DFT results

Within transition-state theory with Eckart tunneling on ωB97M-V//ωB97X-D3(BJ), the protonolysis reaction TiCl₄(g) + HBr(g) → TiBrCl₃(g) + HCl(g) (remark: this method missed its lab check on rates) is found to have a log10 of the rate constant in cm³ molecule⁻¹ s⁻¹ (100 °C, high-pressure limit) of -21.4, a log10 of the rate constant in cm³ molecule⁻¹ s⁻¹ (200 °C, high-pressure limit) of -19.5, a log10 of the rate constant in cm³ molecule⁻¹ s⁻¹ (300 °C, high-pressure limit) of -18.2 and a log10 of the rate constant in cm³ molecule⁻¹ s⁻¹ (400 °C, high-pressure limit) of -17.2.

Within DFT-r2SCAN, the Cu-for-Sc substitution at the coincidence-type interphase boundary between (111)-oriented Al₃Sc and (0001)-oriented Ti (1 solute per 0.87 nm², 1:4 surface unit cell match, twist angle 0°, Ti strain -1.6% and -1.6%) (remark: not checked against measurements; an idealized interface, with no sites tried inside the Ti; the conductor would break within itself first) is found to have a free-surface segregation energy from a substitutional site in bulk Al3Sc (negative if bound) (solute on the Ti fracture surface) of 0.35 eV.

Within LAK on r2SCAN geometries, an O atom (neighbours Ga at 1.86 Å (which has 4 O), Ga at 1.88 Å (4 O), Zn at 2.00 Å (3 O); 3.09 Å from the defect) at an O vacancy holding one H (charge 0; as H on metal; the missing O was bonded to 1 Ga and 2 Zn; nearest metals Zn at 1.8 Å, Ga at 1.9 Å, Zn at 2.0 Å, Zn at 2.7 Å and Zn at 3.3 Å) in InGaZnO₄ in the amorphous state (remark: not checked against measurements; a learned potential made the glass; it may ionize in a larger cell; this form is never the stable one in HSE06) is found to have an isotropic ¹⁷O hyperfine coupling of -34.1 MHz, a principal ¹⁷O hyperfine value (smallest in size) of -26.2 MHz, a principal ¹⁷O hyperfine value (middle in size) of -26.4 MHz and a principal ¹⁷O hyperfine value (largest in size) of -49.6 MHz.

Within r2SCAN+rVV10, the perovskite phase of NaTaO₃ (coherently strained (001) film, biaxial ε∥ = +2%, P1 symmetry) (remark: not checked against measurements) is found to have a strain energy relative to the stress-free cell of 47.7 meV per formula unit and a mean in-plane stress (positive if tensile) of 6.0 GPa.

Si_Ga at the perfect screw dislocation in GaAs (space group F4̄3m, no. 216) (Burgers vector 1/2⟨110⟩, line along ⟨110⟩, core structure: glide set, reconstructed with a double period, one defect per 16.0 Å of line) was studied in DFT-r2SCAN, where its distance from Si to its nearest atom (at the core, charge 0) equals 2.34 Å, its Löwdin charge of Si (at the core, charge 0) equals 0.26 e, its Hirshfeld moment of Si (at the core, charge 0) equals 0.04 μB, its distance of its best site from the core's centre (charge 0) equals 1.3 Å and its excess Voronoi volume of its best site in the clean core (charge 0) equals 5.3 %.

Within RPBE on r2SCAN geometries, a substitutional Ti dopant (Ti_Ag) in Ag (space group Fm3̄m, no. 225) is found to have a magnetic moment of Ti of 1.22 μB.

A Cu-for-Al substitution (Cu_Al) in Al₂Au (space group Fm3̄m, no. 225) (chemical potentials bounded by the elemental phases or spontaneous vacancy formation, competing compounds not considered) was studied in DFT-r2SCAN (remark: not checked against measurements), where its solution energy (Au-rich, Cu from bulk Cu) equals 0.38 eV and its solution energy (Al-rich, Cu from bulk Cu) equals 1.10 eV.

Within DFT-r2SCAN, P-site In in the core of the 90° P-core Shockley partial in InP (space group F4̄3m, no. 216) (Burgers vector 1/6⟨112⟩, line along ⟨110⟩, glide plane (111), core structure: glide set, with the double-period reconstruction, one defect per 16.7 Å of line) (remark: not checked against measurements) is found to have a transition level above the bulk valence band (0/-1, at the core) of 0.66 eV, a transition level above the bulk valence band (-1/-2, at the core) of 0.88 eV, a transition level above the bulk valence band (+1/0, in the bulk) of 0.49 eV and a transition level above the bulk valence band (0/-1, in the bulk) of 0.75 eV.

The reaction Si-Si + HCl → Si-Cl + H-Si of one molecule with one Si-Si bond in silicon-rich amorphous SiN:H containing 13 at.% hydrogen (modeled as Si₅₂N₅₆H₁₆) (scissile homonuclear Si–Si bond of 2.43 Å, picked for low TS energy, attacked Si bound to 3 N and 1 Si, leaving Si bound to 1 H, 2 N and 1 Si at angles of 106°, 110° and 117° to the bond) was studied in r2SCAN+rVV10 (remark: the glass is a bond-switching model; the highest of 2 saddles; the attacked bond doesn't fully break; a higher saddle may lie on the way), where its zero-point correction to the transition-state energy (relative to the free gas and the empty glass) equals -0.01 eV.

the aqueous cleavage of the Si-H bond of Si(OSiH3)3-H (a cluster model of silicon's native oxide) by water (helped by ethylenediamine) (extra explicit waters: 3, etchant: 1 M, mechanism: associative) was studied in ωB97M-V/SMD//B3LYP-D4 (remark: this method missed its lab check), where its log10 of the Eyring rate per bond in s⁻¹ (25 °C, 1 mol/L of etchant) equals 1.9 and its log10 of the second-order Eyring rate constant per bond in L mol⁻¹ s⁻¹ (25 °C, dilute limit) equals 1.9.

Within DFT-r2SCAN, an O atom (bonded to 1 In and 3 Zn; 2.66 Å from the defect) at an O vacancy holding one H (charge +1; as H on metal; the missing O was bonded to 1 In and 3 Zn; nearest metals Zn at 1.7 Å, In at 1.9 Å, Zn at 2.2 Å, Zn at 2.7 Å and In at 3.3 Å) in amorphous In-Zn oxide (In:Zn = 1:2) (remark: not checked against measurements; a learned potential made the glass; without the cell's charged background, about 0.2 eV higher per unit of positive charge; with the core hole its sign may differ) is found to have an initial-state O 1s binding-energy shift (relative to its element's mean in the defect-free film) of 0.28 eV and an initial-state O 1s binding-energy shift (relative to the same atom without the defect) of -0.19 eV.

A PKA on the W sublattice of WS₂ (2H polytype, 6-fold S-coordinated, 150-atom supercell at 0 K, r2SCAN+rVV10 lattice constants, recoil along [0.69 0.31 -1 -0.51], 31° from the nearest bond direction, impact parameter 1.2 Å to the S atom 2.1 Å ahead, single trajectory at a 17.2 eV recoil) was studied in r2SCAN molecular dynamics, where its kinetic energy of the struck atom (at 10.66 fs) equals 14.44 eV, its kinetic energy of the struck atom (at 13.55 fs) equals 12.96 eV, its kinetic energy of the struck atom (at 19.87 fs) equals 9.65 eV, its kinetic energy of the struck atom (at 28.96 fs) equals 6.59 eV, its kinetic energy of the struck atom (at 43.37 fs) equals 5.10 eV and its kinetic energy of the struck atom (at 62.43 fs) equals 4.38 eV.

Within r2SCAN on HSE06 geometries, an interstitial Ru atom (Ruᵢ) in wurtzite GaN (space group P6₃mc, no. 186) (charge +1, spin 1/2, about Cs symmetry, nucleus: N with 4 Ga at 1.90 to 2.07 Å and 1 Ru at 2.33 Å, 2.33 Å from the atom with the most spin) (remark: this charge is never the stable one) is found to have a quadrupole coupling eQVzz/h of ¹⁴N of 0.67 MHz and a net spin on the atom (in its Voronoi cell) of 0.085 electrons.

The Ca–Ti complex (Ca_Zr–Ti_Zr) in baddeleyite (ZrO₂) (most favourable atomic arrangement for each defect charge) was studied in DD-r2SCAN (remark: not checked against measurements), where its lowest principal value of the elastic dipole (positive if it expands the crystal) (charge -2, Fermi level at the valence band top) equals -1.8 eV, its middle principal value of the elastic dipole (positive if it expands the crystal) (charge -2, Fermi level at the valence band top) equals 4.6 eV and its highest principal value of the elastic dipole (positive if it expands the crystal) (charge -2, Fermi level at the valence band top) equals 13.8 eV.

The reaction O-SiMe2Cl* + H2O → O-SiMe2(OH)* + HCl (co-reactant's ligand exchange; following O-H* + SiMe2Cl2 → O-SiMe2Cl* + HCl; the grafted Si is bonded to one O of the surface) on hydroxylated α-cristobalite SiO₂(101) (single silanols, 4.9 OH/nm²) (cell area 1.63 nm²) was studied in transition-state theory on HSE06-D3(BJ)//r2SCAN+rVV10 with a ωB97M-V cluster correction (remark: r2SCAN+rVV10 missed its lab check on barriers; a higher saddle may lie on the way), where its log10 of the rate of crossing the barrier in s⁻¹ (from the gas at 1 Torr, per free site, 100 °C) equals -5.5, its log10 of the rate of crossing the barrier in s⁻¹ (from the gas at 1 Torr, per free site, 200 °C) equals -4.2, its log10 of the rate of crossing the barrier in s⁻¹ (from the gas at 1 Torr, per free site, 300 °C) equals -3.4, its log10 of the rate of crossing the barrier in s⁻¹ (from the gas at 1 Torr, per free site, 400 °C) equals -2.8, its log10 of the rate constant of crossing the barrier in s⁻¹ (from the adsorbed state, 100 °C) equals -3.8 and its log10 of the rate constant of crossing the barrier in s⁻¹ (from the adsorbed state, 200 °C) equals -0.7.

Within DD-PBE0 on HSE06 geometries, Tc on Zn's site in wurtzite ZnO (space group P63mc) (charge +2, spin 1/2, about Cs symmetry, nucleus: Zn with 4 O at 1.91 to 2.19 Å, 3.02 Å from the atom with the most spin) (remark: the ground state is unsure; the isotropic part lacks core polarization) is found to have an isotropic ⁶⁷Zn hyperfine coupling a of 17.5 MHz and an axial ⁶⁷Zn hyperfine coupling b (A∥ = a + 2b) of 0.47 MHz.

In adatom on freestanding monolayer 1T-ZrSe₂ was studied in DFT-HSE06, where its most stable charge with Fermi level in mid gap equals 1 e, its highest stable charge equals 1 e and its lowest stable charge equals 0.00 e.

Within HSE06 on r2SCAN geometries, an O atom (bonded to 4 In; 2.80 Å from the defect) at an O vacancy (charge 0; the missing O was bonded to 4 In; nearest metals In at 1.8 Å, In at 2.0 Å, In at 2.4 Å, In at 2.7 Å and In at 3.6 Å) in amorphous indium gallium zinc oxide with an atomic ratio of In:Ga:Zn = 4:1:1 (remark: such values missed their lab check; a learned potential made the glass; it may ionize in a larger cell) is found to have a quadrupole coupling C_Q of ¹⁷O of -4.04 MHz.

The Hf–O complex (Hf_Al–O_N) in wurtzite AlN (charge +1, spin 1/2, about C1 symmetry, nucleus: Al with 3 N at 1.89 to 1.90 Å and 1 O at 2.02 Å, 2.97 Å from the atom with the most spin) was studied in PBEsol on HSE06 geometries, where its quadrupole coupling eQVzz/h of ²⁷Al equals 11.8 MHz and its net spin on the atom (in its Voronoi cell) equals 0.172 electrons.

An ordered monolayer of the carboxylic acid C13H26O2 (R-COOH → RCOO* + ½ H2, R = dodecyl) on bare Al(111) substrate (packing density 4.15 molecules/nm², 2 per supercell) was studied in optB88-vdW on rev-vdW-DF2 geometries (remark: this kind of calculation missed its lab check; such changes were mostly too negative; noisy by about 0.05 eV; a thicker slab binds a little more weakly), where its change in work function on coating equals -1.53 eV.

An ordered monolayer of the thiol C11H22S (R-SH → RS* + ½ H2, R = undec-10-enyl) on unfunctionalized NiAl(110) (packing density 3.46 molecules/nm², 2 per supercell) was studied in optB88-vdW on rev-vdW-DF2 geometries (remark: not checked against measurements; noisy by about 0.05 eV), where its work function of the uncoated surface equals 4.90 eV.

atomic S on a single PtS₂ sheet (1T polytype, isolated adatom) was studied in DFT-PBEsol (remark: not checked against measurements), where its adsorption energy from the free atom (negative if bound) equals -2.678 eV.

the dissociation of adsorbed Si₃H₈ into adsorbed SiH₃SiH₂ and SiH₃ on Si-terminated NbSi₂(101̄2) with 6.5 preadsorbed Br atoms per nm² (supercell area of 1.53 nm²) was studied in harmonic transition-state theory on optB88-vdW//rev-vdW-DF2 (remark: the same calculation in rev-vdW-DF2 missed its lab check on clean surfaces' barriers; the surface itself rearranges; the layer rearranges into a higher form than its reference, and a lower one may exist; an adsorbed state may be short-lived; only an estimate, as no saddle converged), where its log10 of the backward rate constant in s⁻¹ (300 °C, per site at unit coverages) equals -10.4.

Co(CO)₃(NO)_ad on the CoSi(100) facet terminated by both Co and Si and already bearing H adatoms at an areal density of 12.8 nm⁻² (supercell area of 1.17 nm²) was studied in rev-vdW-DF2 (remark: the layer rearranges into a higher form than its reference, and a lower one may exist; an adsorbed state may be short-lived; it may split as it lands), where its net Bader charge on the adsorbate equals -1.83 e, its work function change on adsorption equals 0.14 eV and its highest harmonic wavenumber of the adsorbate equals 2039 cm-1.